amorphous InGaZnO4, O atom (bonded to 2 In and 1 Ga; 3.40 Å from the defect) at an O vacancy holding one H (charge +1; as H on metal; the missing O was bonded to 3 In and 1 Zn; nearest metals Zn at 1.8 Å, In at 2.1 Å, In at 2.4 Å, In at 2.5 Å and Ga at 3.6 Å) by HSE06 on r²SCAN geometries (remark: such values missed their lab check; a learned potential made the glass) => NQCC C_Q for ¹⁷O 5.38 MHz